DFT results

ωB97M-V//ωB97X-D3(BJ) run on fragmentation of SH into sulfur and hydrogen atoms in the vapor phase (remark: not checked against measurements) finished: bond dissociation energy at 0 K = 3.67 eV
r²SCAN with HSE06 band edges run on rutile (titania), point defect As_i, dopant-favourable growth limit, μ_As − μ_As(elemental) = 0 eV (remark: a lower state may be missing; an unsure finite-size correction; not checked against measurements) finished: formation energy with Fermi level at valence band top (charge +5) = -9.50 eV, formation energy with Fermi level in mid gap = -1.06 eV
HSE06 on r²SCAN geometries run on low-density a-InGaZnO4 model with ρ = 4.75 g·cm⁻³, Zn atom (bonded to 4 O; 2.66 Å from the defect) at interstitial H (charge +1; as a hydroxyl; nearest metals Zn at 2.3 Å, Zn at 2.4 Å, In at 2.6 Å, Zn at 2.7 Å and Ga at 2.9 Å) (remark: such values missed their lab check; a learned potential made the glass) finished: quadrupole coupling C_Q of ⁶⁷Zn = -24.5 MHz
ωB97M-V//ωB97X-D3(BJ) run on the gas-phase abstraction Cu(acac)2 + CH3 → Cu(CH3C(O)CHC(CH2)O)(acac) + CH4, acac: acetylacetonate finished: Eckart tunneling factor at the highest transition state (100 °C) = 7.4, Eckart tunneling factor at the highest transition state (200 °C) = 3.2, Eckart tunneling factor at the highest transition state (300 °C) = 2.2, Eckart tunneling factor at the highest transition state (400 °C) = 1.8